formula & symmetry & theory & formation energy from the elements [eV atom⁻¹] \\
\hline
Al$_2$PAs & Pmc2$_1$, orthorhombic & r2SCAN meta-GGA & -0.68 \\
CGe$_2$Pb$_5$ & I-42m, tetragonal & HSE06 hybrid DFT & 0.63 \\
WV2 & Fd-3m & RPA@r²SCAN & -0.01 \\
In$_4$AlSb$_5$ & R3m, rhombohedral & AM05 & -0.08 \\